DFT results

formula; system; functional; remark; log₁₀ of the forward rate constant kf (s⁻¹) at 200 °C; log₁₀ of the forward rate constant kf (s⁻¹) at 300 °C; log₁₀ of the forward rate constant kf (s⁻¹) at 400 °C
Rh(CH₂CHCH₂)₃* → Rh(CH₂CHCH₂)₂(CH₂CHCH)* + H* on Rh(111) precovered with 7.6 CO/nm²; 1.57 nm² cell; harmonic transition-state theory on optB88-vdW//rev-vdW-DF2; "the same calculation in rev-vdW-DF2 missed its lab check on clean surfaces' barriers; an adsorbed state may be short-lived; may be too fast, as any rise to the separated fragments isn't counted"; 7.8; 8.8; 9.5